Simulation summary

Calculations on an N atom (bonded to 2 C) of gaseous N,N'-diisopropylacetamidine (HiPr-amd) (isolated molecule) with RPBE ΔSCF on r²SCAN+rVV10 geometries yield a core-level N 1s binding energy (from the vacuum level, calibrated to one measured line) of 402.65 eV and a core-level N 1s binding-energy shift (relative to N bonded to 3 H in gaseous NH3) of -2.87 eV.
With PBEsol (partly with r²SCAN force constants) + T-matrix and Boltzmann transport, we obtain for B on Si's site in beta-Si3N4 (P63/m) (charge -1, no free-carrier scattering, 1e20 defects/cm³) (remark: the same calculation in r2SCAN missed its lab check on dopants that give free carriers; the defect's scattering is probably a little low; this method makes the pure crystal's conductivity far too high) a mean phonon-defect scattering rate (2 THz) of 0.12 ns⁻¹, a mean phonon-defect scattering rate (3 THz) of 0.87 ns⁻¹, a mean phonon-defect scattering rate (4 THz) of 1.7 ns⁻¹, a mean phonon-defect scattering rate (6 THz) of 8.6 ns⁻¹, a mean phonon-defect scattering rate (8 THz) of 34 ns⁻¹ and a mean phonon-defect scattering rate (12 THz) of 60 ns⁻¹.
With rev-vdW-DF2, we obtain for the reaction Rh(C2H4)2(acac)(g) + 3 H2O(g) → Rh(s) + 2 C2H4(g) + 5 CO(g) + 13/2 H2(g) (acac: acetylacetonate) (remark: this method missed its lab check, putting depositions too far uphill) an electronic reaction energy of 8.38 eV, a reaction free energy with each gas at 1 bar (200 °C) of 0.46 eV, a reaction free energy with each gas at 1 bar (300 °C) of -0.85 eV and a reaction free energy with each gas at 1 bar (400 °C) of -2.17 eV.
Calculations on the protonolysis reaction SiCl4(g) + HI(g) → SiCl3I(g) + HCl(g) with ωB97X-D3(BJ) yield an activation entropy at 298 K and 1 bar (from separated reactants, singlet path) of -130.5 J/(mol K) and a zero-point contribution to the activation enthalpy (from separated reactants, singlet path) of -0.6 kJ/mol.
With RPBE-D3//r²SCAN+rVV10, we obtain for EtOH adsorbed on chlorinated rutile TiO2(110), with 2.6 terminal Cl and 2.6 bridging Cl per nm² (non-dissociative adsorption, θ = 0.87 nm⁻²) (remark: not checked against measurements; depends on the slab's thickness) an adsorption energy (negative if bound) of -1.27 eV.
With r²SCAN + SOC, we obtain for BaPdSn3 intermetallic (I4mm) (r2SCAN lattice parameters and atomic positions) a ballistic conductance per area (across the (001) plane) of 0.295 ×10¹⁵ S/m², a ballistic conductance per area (across the (100) plane) of 0.387 ×10¹⁵ S/m², a ballistic conductance per area (across the (110) plane) of 0.380 ×10¹⁵ S/m², a ballistic conductance per area (across the (101) plane) of 0.383 ×10¹⁵ S/m² and a ballistic conductance per area (across the (111) plane) of 0.378 ×10¹⁵ S/m².
Calculations on the gas-phase reaction AlEt2Cl → AlHEtCl + C2H4 with transition-state theory on PBE0-D3(BJ) (remark: not checked against measurements; the saddle lies below the separated products) yield a log10 of the high-pressure rate constant in s⁻¹ (200 °C) of -2.2, a log10 of the high-pressure rate constant in s⁻¹ (300 °C) of 0.5 and a log10 of the high-pressure rate constant in s⁻¹ (400 °C) of 2.4.
With r2SCAN meta-GGA, we obtain for a Ga atom (bonded to 4 O; 2.40 Å from the defect) at interstitial H (charge +1; as a hydroxyl; nearest metals Zn at 2.3 Å, Ga at 2.4 Å, In at 2.5 Å, In at 2.8 Å and Zn at 3.0 Å) in amorphous InGaZnO4 (cooled at 3 K/ps) (remark: such values missed their lab check; a learned potential made the glass; includes a lasting rearrangement of the glass) a quadrupole coupling C_Q of ⁷¹Ga of -20.7 MHz and a field-gradient asymmetry η of 0.51.
Calculations on a neutral Si vacancy in NiSi (Pnma) (removed Si referred to the pure element) with r2SCAN meta-GGA (remark: not checked against measurements) yield a formation energy of 1.69 eV.
Calculations on Cu(100) with Al in a quarter of its top layer with RPBE (remark: the added element's arrangement is assumed) yield a work function of 4.35 eV.
Calculations on the reaction Ru(chd)(CO)3* → Ru(cyclo[CH2CHCHCHCHCH])(CO)3* + H* on Ru(0001) precovered with 7.5 O per nm² (1.59 nm² cell, chd: 1,3-cyclohexadiene) with harmonic transition-state theory on rev-vdW-DF2 (remark: this method missed its lab check on clean surfaces' barriers; may be too fast, as any rise to the separated fragments isn't counted) yield a log10 of the forward rate constant in s⁻¹ (200 °C) of 3.8, a log10 of the forward rate constant in s⁻¹ (300 °C) of 5.7, a log10 of the forward rate constant in s⁻¹ (400 °C) of 7.1 and a log10 of the reaction probability per collision from the gas (300 °C, if the layer doesn't block it) of 0.0.
With transition-state theory on rev-vdW-DF2//r²SCAN+rVV10, we obtain for the reaction Si2H6(g) → Si2H5* + H* (dissociative adsorption; Si2H5 goes to the C atom and H to the Si atom) at the two atoms of one dimer (bare Si and bare C) on bare silicon (001) wafer surface, 2×1 reconstructed (cell cross-section 2.36 nm² parallel to the surface) (remark: r2SCAN+rVV10 missed its lab check on barriers) a log10 of the rate of crossing the barrier in s⁻¹ (from the gas at 1 Torr, per free site, 400 °C) of 3.5, a log10 of the rate of crossing the barrier in s⁻¹ (from the gas at 1 Torr, per free site, 600 °C) of 3.1, a log10 of the rate of crossing the barrier in s⁻¹ (from the gas at 1 Torr, per free site, 800 °C) of 3.0, a log10 of the rate of crossing the barrier in s⁻¹ (from the gas at 1 Torr, per free site, 1000 °C) of 2.9, a log10 of the rate constant of crossing the barrier in s⁻¹ (from the adsorbed state, 400 °C) of 11.4 and a log10 of the rate constant of crossing the barrier in s⁻¹ (from the adsorbed state, 600 °C) of 11.5.